{"compound": "Zr2Ta2Pt4SiGe3", "space_group": "Pm, no. 6", "system": "1 + 1 superlattice", "method": "r2SCAN", "volume [Å³ per atom]": 16}
{"compound": "Ti2CrCo", "space_group": "P4/mmm, no. 123", "method": "r2SCAN", "remark": "doubtful: it includes the strain energy of another functional's geometry", "formation energy [eV per atom]": -0.1}